First-principles data

PBE predicts that Na8MnP4 (Fd-3m, No. 227) has a ΔEf of -0.36 eV per atom.
PBEsol gives CsTlTiH6 (P3m1, No. 156) a ΔEf of 0.04 eV per atom.